Computed values

- ZrSSe on SnSe₂ with the Se plane at the interface (Se-Zr-S upward), midway between AbC AcB and AbC BaC stacking, stacking order: bottom → top, anions: uppercase, in-plane lattices: strained to match: optB86b-vdW (remark: not checked against measurements; sensitive to the choice of valence shells) energy relative to AbC AcB stacking 8.45 meV per unit cell, interlayer spacing between the facing atomic planes 3.148 Å